Simulation summary

wurtzite aluminum nitride (P63mc), Ru at the Al position (Ru_{Al}), charge -2, spin 3/2, about C3v symmetry, nucleus: Al with 4 N at 1.82 to 1.93 Å, 2.91 Å from the atom with the most spin, mean of 3 alike by PBEsol on HSE06 geometries (remark: the isotropic part lacks core polarization) → ²⁷Al Fermi contact coupling A_iso 3.83 MHz, ²⁷Al anisotropic hyperfine constant b (A∥ = a + 2b) 0.60 MHz
sapphire (alumina), Hf–Mg defect pair (Hf_{Al}–Mg_{Al}), charge +1, spin 1/2, about C1 symmetry, nucleus: Al with 6 O at 1.85 to 1.96 Å, 1.94 Å from the atom with the most spin by r2SCAN on HSE06 geometries (remark: the isotropic part lacks core polarization) → ²⁷Al Fermi contact coupling A_iso -13.0 MHz, ²⁷Al anisotropic hyperfine constant b (A∥ = a + 2b) 0.63 MHz